{"formula": "Ag₂HgSnS₂Te₂", "sg": "Fmm2", "xc": "DFT-HSE06", "calculated bandgap energy [eV]": 0.34}
{"formula": "Sm₂MnIr₂", "sg": "C2/m", "xc": "DFT-HSE06", "calculated bandgap energy [eV]": 0.00}